[HSE06] K2CdGeO4 in No. 82, (100) surface, thickness t = 14.7 Å: specific surface energy = 0.51 J m-2
[PBEsol] CdIn4P4Se in No. 160, (11-20) surface, thickness t = 6.3 Å: specific surface energy = 0.65 J m-2
[HSE06] RuAl8 in I4/mmm, (100) surface, 12.6 Å film (remark: doubtful: it includes the strain energy of another functional's geometry): specific surface energy = 1.02 J m-2
[r²SCAN] Cs2SnCl2At2 in No. 139, (100) surface, thickness t = 13.9 Å: specific surface energy = 0.15 J m-2